Calculated properties

## rhombohedral Ba<sub>2</sub>Pt<sub>6</sub>GaGe (R-3m), substitutional Rb impurity at the Ba site, 1 of 6 replaced
DFT-PBEsol results
substitution energy: 2.0 eV